Calculated properties

Q: What does PBEsol give for the Zn_{Si} defect in 4H-SiC (P6₃mc) (4H polytype, neutral defect on the hexagonal Si site with 2 unpaired electrons) (remark: rough, as its electronic state depends on the k-points; sensitive to a small gap between the defect's levels)?
A: The spring constant for stretching between zinc and the closest carbon atom is 5.9 eV/Å², the radial Zn–C force constant kr (2nd closest neighbouring C atom) is 4.3 eV/Å², the k_stretch(Zn–C) for the 3rd nearest C is 4.2 eV/Å² and the bond-stretching force constant k between Zn and its 4th closest C atom is 2.8 eV/Å².